WSeS, free-standing 2D crystal by HSEsol -> calculated band gap E$_{g}$ 2.38 eV